{"formula": "non-crystalline SiBCN with 8 atom % H (represented by Si28B24N54C8H10)", "case": "reaction B-N + HBr → B-Br + H-N of one molecule with one B-N bond, in the reaction product, at one B–N bond (1.45 Å) selected for a low-lying transition state, attacked B with 3 N neighbours, leaving N with 1 H and 2 B neighbours at 104° and 118° to the bond", "xc": "r2SCAN+rVV10", "remark": "the glass is a bond-switching model; the molecule splits at another bond first; the attacked bond doesn't fully break", "interatomic distance from the attacked B center to the leaving-group N [Å]": 1.56, "distance between the attacked B and the Br of the molecule [Å]": 2.21, "internuclear distance r from the transferred H to the Br of the attacking molecule [Å]": 2.70, "N···H distance (leaving atom to transferred atom) [Å]": 1.03}